DFT results

r2SCAN run on intermetallic YZrIr2Ga4 (Amm2) finished: Vzz(Y) = -7.49 ×10²¹ V/m², Y-site field-gradient asymmetry parameter = 0.63, Vzz(Zr) = -8.11 ×10²¹ V/m², Zr-site field-gradient asymmetry parameter = 0.60, unsigned quadrupole coupling constant (QCC) of Zr = 34.5 MHz, highest nuclear quadrupole resonance frequency of zirconium = 9.77 MHz
r²SCAN+rVV10 run on KBaNbSe4 (P21/m) finished: Vzz(K) = 0.34 ×10²¹ V/m², K-site field-gradient asymmetry parameter = 0.49, unsigned quadrupole coupling constant (QCC) of K = 0.501 MHz, highest nuclear quadrupole resonance frequency of potassium = 0.260 MHz, Vzz(Ba) = -5.32 ×10²¹ V/m², Ba-site field-gradient asymmetry parameter = 0.91
r²SCAN+rVV10 run on Cu2HgSSiTe3 (Cm) finished: Vzz(Cu) = -2.04 ×10²¹ V/m², Cu-site field-gradient asymmetry parameter = 0.36, unsigned quadrupole coupling constant (QCC) of Cu = 10.9 MHz, highest nuclear quadrupole resonance frequency of copper = 5.55 MHz, Vzz(Si) = -0.60 ×10²¹ V/m², Si-site field-gradient asymmetry parameter = 0.33
r2SCAN run on GaNaOSe (Pmc2_1) finished: Vzz(Se) = -22.3 ×10²¹ V/m², Se-site field-gradient asymmetry parameter = 0.62
r²SCAN+rVV10 run on thallium barium scandium chloride TlBaScCl6 (P-31c) finished: Vzz(Tl) = 4.76 ×10²¹ V/m², Tl-site field-gradient asymmetry parameter = 0.00, Vzz(Ba) = 7.98 ×10²¹ V/m², Ba-site field-gradient asymmetry parameter = 0.00, unsigned quadrupole coupling constant (QCC) of Ba = 45.5 MHz, highest nuclear quadrupole resonance frequency of barium = 22.8 MHz
r²SCAN+rVV10 run on strontium calcium sulfide Sr2CaS3 (P-3m1) finished: Vzz(Sr) = -0.72 ×10²¹ V/m², Sr-site field-gradient asymmetry parameter = 0.00, unsigned quadrupole coupling constant (QCC) of Sr = 5.32 MHz, highest nuclear quadrupole resonance frequency of strontium = 0.886 MHz, Vzz(Ca) = 0.50 ×10²¹ V/m², Ca-site field-gradient asymmetry parameter = 0.00
r²SCAN+rVV10 run on Na3SbSc2Te6 (C2/m) finished: Vzz(Sc) = 0.05 ×10²¹ V/m², Sc-site field-gradient asymmetry parameter = 0.57, unsigned quadrupole coupling constant (QCC) of Sc = 0.266 MHz, highest nuclear quadrupole resonance frequency of scandium = 0.055 MHz, Vzz(Sb) = -3.05 ×10²¹ V/m², Sb-site field-gradient asymmetry parameter = 0.02
r²SCAN+U+rVV10 run on cesium thallium molybdenum chloride CsTl2MoCl8 (P2/m) finished: Vzz(Mo) = 2.59 ×10²¹ V/m², Mo-site field-gradient asymmetry parameter = 0.21, unsigned quadrupole coupling constant (QCC) of Mo = 1.38 MHz, highest nuclear quadrupole resonance frequency of molybdenum = 0.410 MHz
r²SCAN+rVV10 run on ordered Mg0.2Cd0.8Se (I-4) finished: Vzz(Mg) = 0.025 ×10²¹ V/m², Mg-site field-gradient asymmetry parameter = 0.00, unsigned quadrupole coupling constant (QCC) of Mg = 0.120 MHz, highest nuclear quadrupole resonance frequency of magnesium = 0.036 MHz, Vzz(Cd) = 0.52 ×10²¹ V/m², Cd-site field-gradient asymmetry parameter = 0.91
r2SCAN run on calcium gold zinc arsenide Ca2AuZn2As3 (P6_3/mmc) finished: Vzz(Ca) = 0.01 ×10²¹ V/m², Vzz(Zn) = -0.94 ×10²¹ V/m², Zn-site field-gradient asymmetry parameter = 0.00, unsigned quadrupole coupling constant (QCC) of Zn = 2.78 MHz, highest nuclear quadrupole resonance frequency of zinc = 0.834 MHz
r2SCAN run on intermetallic Ba4RhPt (P2_1/c) finished: Vzz(Rh) = -1.60 ×10²¹ V/m², Rh-site field-gradient asymmetry parameter = 0.68
r2SCAN run on BBaBiF10 (Pnma) finished: Vzz(Ba) = -3.36 ×10²¹ V/m², Ba-site field-gradient asymmetry parameter = 0.48, unsigned quadrupole coupling constant (QCC) of Ba = 19.1 MHz, highest nuclear quadrupole resonance frequency of barium = 9.93 MHz, Vzz(Bi) = -2.45 ×10²¹ V/m², Bi-site field-gradient asymmetry parameter = 0.79